DFT results

r2SCAN meta-GGA predicts that F6K2Zr (P-31m) (remark: without LO-TO splitting) has a highest-frequency Γ mode without LO–TO splitting of 574 1/cm.

When Na2O3Sn (phase not stated) is measured, the formation enthalpy is -276 kcal/mol (298 K). SevenNet-0 (machine-learned potential) predicts that Na2O3Sn (C2/c) has an E_f of -1.70 eV/atom.

GGA-PBEsol predicts that Ag3S3SeV (R3m) has a hole effective mass mh* harmonically averaged over directions of 0.650 m_e, a Voigt–Reuss–Hill shear modulus of 11.74 GPa, a Young's modulus (Voigt–Reuss–Hill average) of 31.04 GPa, a C11 of 45.90 GPa and a C12 of 20.96 GPa.

LDA+SOC gives LiYSTe (P3m1) an E_f of -1.63 eV/atom.

OFR2 predicts that AlInMg6 (P4/mmm) has a cell volume per atom of 21.0 Å³ per atom.

r2SCAN meta-GGA predicts that Ag2HgSe4 (I41/a) has a cell volume per atom of 23.7 Å³ per atom.

r2SCAN meta-GGA predicts that InGaSc4N6 (Cm) (remark: without LO-TO splitting) has a highest-frequency Γ mode without LO–TO splitting of 684 1/cm.

Stillinger-Weber (force field) predicts that Hg4SSe2Te (R3m) has a wavenumber of the lowest-lying optical phonon at the Brillouin zone centre (negative if imaginary) of 30.19 1/cm.

PBEsol on HSE06 bands+SOC predicts that Al3GaN2P2 (Pm) (uniaxial strain ε = +4.5% along [001]) has a directionally averaged hole mobility at room temperature of 132.8 cm²/(V s), a 300 K mobility of holes in the loading direction of 15.14 cm²/(V s) and a mean hole mobility transverse to the applied stress at room temperature of 191.7 cm²/(V s).

r2SCAN meta-GGA predicts that Bi4La4Pd3Pt (P-43m) has an E_f of -1.12 eV/atom.

GGA-PBEsol predicts that Mg2SSe3Sn2 (Pmm2) has a me* of 0.22 m_e.

r2SCAN meta-GGA gives AsF6Na (R-3) a me* of 0.97 m_e.

GGA-PBEsol predicts that Cd3PbS4 (I-42m) has an E_f of -0.54 eV/atom.

revTPSS predicts that HfPtRh (P63/mmc) has an E_f of -0.93 eV/atom.

PET-OMat-S (machine-learned potential) predicts that Fe3Ge2Sn (P6/mmm) has an E_f of -0.07 eV/atom.

HISS gives CdCu2GeSe2Te2 (Fmm2) a computed direct band gap of 0.918 eV.

r2SCAN+rVV10 predicts that ScZr4 (I4/m) has an E_f of 0.04 eV/atom.

MACE-MPA-0 (machine-learned potential) gives InNSn2 (R-3m) (remark: without LO-TO splitting) a highest-frequency Γ mode without LO–TO splitting of 161 1/cm.

PBE0-1/3 gives CaTl2GeSe4 (I-42m) a cell volume per atom of 28.8 Å³ per atom.

Stillinger-Weber (force field) gives Cd4Se2Te3Zn (Imm2) a cell volume per atom of 30.2 Å³ per atom.

PBEsol+DMFT gives MnTe (Cmc21) (uniaxial strain ε = +2.4% along [100]) a largest local d moment surviving at long times in the paramagnet of 4.759 Bohr magnetons and a largest instantaneous d-electron local moment of 4.784 Bohr magnetons.

rMGGAC gives FeGe2 (I4/mcm) a net magnetic moment μ of 0.60 μB/atom.

rVV10 predicts that Pt3S2Se4 (Cm) has a cell volume per atom of 20.9 Å³ per atom.

N12 predicts that FeNi2Te4 (C2/m) has a computed band gap Eg of 0.00 eV.